First-principles data

When rhombohedral Dy₂GeI₂ in R3̄m is calculated with HSE06+D3 (remark: 4f moments left out), the total magnetic moment per atom is 0.00 Bohr magnetons per atom.
When hexagonal Al₃TiC₃ in P6₃/mmc is calculated with DFT (r2SCAN), the total magnetic moment per atom is 0.00 Bohr magnetons per atom.